Calculated properties

| formula | system | theory | remark | shortest Si-C distance across the interface [Å] | shortest Si-Si distance across the interface [Å] | shortest Ti-C distance across the interface [Å] | shortest Ti-Si distance across the interface [Å] |
|---|---|---|---|---|---|---|---|
| coincidence interface of C54 TiSi2(001) with Si-terminated 3C-SiC(111) | matched at 3:7 surface cells, rotated by 10.7°, SiC strained by 1.6% and 1%, with a the shortest axis and c the longest | r²SCAN | an idealized interface | 3.11 | 2.36 | 2.49 | 2.61 |